Calculated properties

| Crystal | System | Method | Remark | Theoretical energy band gap (counting any defect levels) [eV] |
|---|---|---|---|---|
| zinc blende ZnO with Cd on 16.7% of the cation sites | stress-free, one quasi-random Zn40Cd8O48 cell | PBEsol | the same calculation in HSE06 missed its lab check | 0.34 |